Computed values

DFT-HSE06 gives the (10-11) surface of YCr2O6 (yttrium chromium oxide) (P-31m) (film 12.7 angstroms in thickness) a magnetization M of 0.33 μ_B/atom.

DFT-PBEsol predicts that the (110) surface of Co-Pd compound Co4Pd3 (Immm) (film 10.5 angstroms in thickness) has a magnetization M of 1.16 μ_B/atom.